extra Cu atom in amorphous fluorosilicate glass (SiOF) with 7% F, charge -1 e, most stable site in each amorphous cell, cell-averaged
functional: r2SCAN
remark: this method missed its lab check; the glass is a bond-switching model
distance from Cu to its nearest neighbor: 1.93 Å

gallium monoarsenide (space group F4̄3m, No. 216), Cu_i at the 30° Ga-core Shockley partial, Burgers vector 1/6⟨112⟩, line along ⟨110⟩, glide plane (111), core structure: glide set, with its core atoms paired along the line, one defect per 16.0 Å of line
functional: r2SCAN
Cu nearest-neighbour distance at the dislocation core (q = +1): 2.5 Å
Löwdin charge on Cu at the dislocation core in charge state +1: 0.73 e
distance from the dislocation core center to the most stable site, q = +1: 0.5 Å
percentage excess in Voronoi volume, in the pristine core, at its preferred site in charge state +1: 3.1 %

interstitial Cu in a-SiCN:H with 39 at.% H, charge +1 e, most stable site in each amorphous cell, cell-averaged
functional: r2SCAN
remark: this method missed its lab check; the glass is a bond-switching model
distance from Cu to its nearest neighbor: 1.67 Å

Ge (space group Fd-3m), interstitial Cu at the perfect screw dislocation, Burgers vector 1/2⟨110⟩, line along ⟨110⟩, core structure: glide set, reconstructed with a double period, one defect per 16.1 Å of line
functional: r2SCAN
Cu nearest-neighbour distance at the dislocation core (q = +1): 2.4 Å
Löwdin charge on Cu at the dislocation core in charge state +1: 0.74 e
distance from the dislocation core center to the most stable site, q = +1: 0.8 Å
percentage excess in Voronoi volume, in the pristine core, at its preferred site in charge state +1: 5.4 %

interstitial Cu in a-SiCN:H with 21 at.% H, charge +1 e, most stable site in each amorphous cell, cell-averaged
functional: r2SCAN
remark: this method missed its lab check; the glass is a bond-switching model; the guest binds to a flaw of the glass in some cells
distance from Cu to its nearest neighbor: 1.75 Å

copper interstitial in amorphous SiOCN with 11% hydrogen, charge +1 e, most stable site in each amorphous cell, cell-averaged
functional: r2SCAN
remark: this method missed its lab check; the glass is a bond-switching model
distance from Cu to its nearest neighbor: 1.94 Å

interstitial Cu in amorphous La₂Si₂O₇, charge +1 e, most stable site in each amorphous cell, cell-averaged
functional: r2SCAN
remark: this method missed its lab check; a learned potential made the glass
distance from Cu to its nearest neighbor: 1.82 Å

interstitial Cu in amorphous MgAl₂O₄, charge 0 e, most stable site in each amorphous cell, cell-averaged
functional: r2SCAN
remark: this method missed its lab check; a learned potential made the glass
distance from Cu to its nearest neighbor: 2.02 Å

one extra Cu atom in organosilicate glass (SiCOH) with a 1:1 methyl:Si ratio, charge +1 e, most stable site in each amorphous cell, cell-averaged
functional: r2SCAN
remark: this method missed its lab check; the glass is a bond-switching model
distance from Cu to its nearest neighbor: 1.91 Å

interstitial Cu atom in organosilicate glass (SiCOH) with 25% CH₂ bridges, charge 0 e, most stable site in each amorphous cell, cell-averaged
functional: r2SCAN
remark: this method missed its lab check; the glass is a bond-switching model
distance from Cu to its nearest neighbor: 1.50 Å

one extra Cu atom in amorphous SiC:H containing 42% H, charge +1 e, most stable site in each amorphous cell, cell-averaged
functional: r2SCAN
remark: this method missed its lab check; the glass is a bond-switching model
distance from Cu to its nearest neighbor: 1.64 Å

an extra Cu atom in amorphous SrTiO3, charge +2, mean over cells' lowest sites
functional: r2SCAN
remark: this method missed its lab check; a learned potential made the glass
distance from Cu to its nearest neighbor: 1.93 Å

an extra Cu atom in organosilicate glass (SiCOH) with one methyl group to three Si, charge -1, mean over cells' lowest sites
functional: r2SCAN
remark: this method missed its lab check; the glass is a bond-switching model
distance from Cu to its nearest neighbor: 1.65 Å

an extra Cu atom in amorphous TiO2, charge +2, mean over cells' lowest sites
functional: r2SCAN
remark: this method missed its lab check; a learned potential made the glass
distance from Cu to its nearest neighbor: 1.89 Å

interstitial Cu in amorphous GeO₂, charge +1 e, most stable site in each amorphous cell, cell-averaged
functional: r2SCAN
remark: this method missed its lab check; a learned potential made the glass
distance from Cu to its nearest neighbor: 1.88 Å

metallic rhodium (space group Fm3̄m, No. 225), copper replacing rhodium at the pure edge (1/2)⟨110⟩ dislocation, slip vector 1/2⟨110⟩ on (111), line sense along ⟨112⟩, one defect per 9.3 Å of dislocation length
functional: PBEsol
Cu nearest-neighbour distance in bulk: 2.67 Å
Lowdin charge of Cu, bulk: 0.55 e

interstitial Cu in amorphous Y₂O₃, charge 0 e, most stable site in each amorphous cell, cell-averaged
functional: r2SCAN
remark: this method missed its lab check; a learned potential made the glass; charge or spin leaves the guest in some cells
distance from Cu to its nearest neighbor: 1.88 Å

interstitial Cu in amorphous As₂Se₃, charge -1 e, most stable site in each amorphous cell, cell-averaged
functional: r2SCAN
remark: this method missed its lab check; a learned potential made the glass; the guest binds to a flaw of the glass in some cells
distance from Cu to its nearest neighbor: 2.34 Å

an extra Cu atom in phosphosilicate glass with one P to eight Si, charge -1, mean over cells' lowest sites
functional: r2SCAN
remark: this method missed its lab check; the glass is a bond-switching model
distance from Cu to its nearest neighbor: 1.83 Å

interstitial Cu in amorphous La₂O₃, charge +2 e, most stable site in each amorphous cell, cell-averaged
functional: r2SCAN
remark: this method missed its lab check; a learned potential made the glass
distance from Cu to its nearest neighbor: 1.80 Å